First-principles data

Crystal & Space group & Theory & Result & measured \\
\hline
K3CaF6 & P21/c & DFT (r2SCAN) & ρλ figure of merit along the worst transport axis 471 ×10⁻¹⁶ Ω m²; charge-current spin polarization P$_{j}$ -100 % & - \\
ScHfNi4Ga2 & P-6m2 & DFT (r2SCAN) & Ga 4s orbital occupancy per atom 1.2; gallium 4s band centre (filled states only, Fermi level at zero) -7.19 eV; Ga 4p orbital occupancy per atom 2.6; gallium 4p band centre (filled states only, Fermi level at zero) -3.19 eV & - \\
Sr2MgIr4Sn3 & P-4m2 & DFT (r2SCAN) & cell volume per atom 21.8 Å³ per atom & - \\
ThRu3Si2 & P6/mmm & DFT (r2SCAN) & bulk modulus K 207 GPa & - \\
EuF3 & Pnma & r2SCAN shifted to the HSE06 gap & refractive index n along [100] at λ = 589 nm 1.59; real part of the refractive index for E ∥ b at 589 nm 1.60; RI at 589 nm (along c) 1.58 & refractive index = 1.59 (at 589 nm, only one index listed), refractive index = 1.59 (at 589 nm) \\
PdGeRuO6 & P42nm & DFT (r2SCAN) & largest sphere-integrated spin magnetic moment 1.06 Bohr magnetons; energy of the most stable non-altermagnetic spin configuration with respect to the most stable altermagnetic one -3.3 meV per magnetic atom & - \\
K$_{2}$FrH$_{3}$ & P-3m1 & r2SCAN with spin–orbit coupling & SOC-induced valence-band spin splitting 0.00 meV; linear spin-splitting coefficient for holes 0.00 eV Å; spin splitting Δ$_{CB}$ 0.00 meV; CB spin-splitting coefficient α 0.00 eV Å & - \\
Zr3GeSi & Cmmm & DFT (r2SCAN) & cell volume per atom 19.1 Å³ per atom & - \\